DFT results

pyrochlore In$_2$Ir$_2$O$_7$; DFT (r2SCAN); formation energy: -1.32 eV per atom